First-principles data

crystal & system & theory & remark & result \\
\hline
parallel bilayer of GaSe-type AlS on H-MoTe2 with its upper layer shifted 7/12 of the cell's long diagonal from AbA AbbA stacking & sites lettered from the bottom, anions in capitals, strained to a common lattice, AbA BccB is at 1/3 & r²SCAN+rVV10 & not checked against measurements & energy relative to AbA BccB stacking 13.44 meV per unit cell; interlayer spacing between the facing atomic planes 3.542 Å; electrostatic potential step (vacuum above minus below) 70.4 mV \\
parallel bilayer of GaS on H-MoTe2 midway between AbA BccB and AbA CaaC stacking & atomic planes listed from the bottom, A/B/C for anions, layers strained to share one in-plane unit cell & optB86b-vdW & not checked against measurements; sensitive to the choice of valence shells & energy relative to AbA BccB stacking 21.12 meV per unit cell; interlayer spacing between the facing atomic planes 3.437 Å \\